Calculated properties

Li3N in P6/mmm, -3% biaxial strain in the (10-10) plane | GW (G0W0@PBE) | calculated band gap 1.7 eV; vs lab value: unstrained Li3N (P6/mmm): band gap = 2.2 eV (300 K)
AgAlCu2 in R-3m | EAM (force field) (remark: without LO-TO splitting) | top optical phonon 266 cm-1
Ge2O6Sn in C2/c, (001)-plane biaxial strain: +0.5% | PET-MAD-S 1.6 (machine-learned potential) (remark: without LO-TO splitting) | top optical phonon 962 cm-1
NbVP2 in Imm2, -4.5% biaxial strain in the (001) plane | DFT (PBE) | longest distance from V to its first shell of neighbours 2.387 Å | strain normal to the (001) plane 5.016 %
YB3O6 in Ibam, +2.4% biaxial strain in the (100) plane | r2SCAN meta-GGA | longest distance from B to its first shell of neighbours 1.470 Å | strain normal to the (100) plane -1.567 %
Br2MoP2W in P-6m2 | optB88-vdW | density of states within about 0.2 eV of the Fermi level 1.004 states/eV per atom
Mg3O8Sn2Zn in R-3m | AM05 | volume 12 Å³/atom
Mg2Pb2Se3Te in R3m | DFT (PBE) | energy of formation -0.7 eV/atom
alpha-Zn3P2 in P42/nmc | HSEsol | calculated smallest direct gap 1.065 eV; vs lab value: band gap = 1.5 eV
BiScO3 in R3m, at 5 GPa | SevenNet-0 (machine-learned potential) | enthalpy relative to the R3c structure 61.57 meV/atom
wurtzite BeS in P63mc | GW (G0W0@PBE) | calculated smallest direct gap 6.654 eV
Cl2Mn, two-dimensional structure | r2SCAN meta-GGA (remark: not the ground state) | electron affinity 3.9 eV